bcc W Σ9 (114)[1-10] symmetrical tilt grain boundary containing Ni, 1.17 solute atoms per nm² | GGA-PBEsol (remark: the same calculation in r2SCAN missed its lab check) | impurity segregation energy at its preferred segregation site, relative to its preferred site in bulk tungsten (negative if bound) -1.62 eV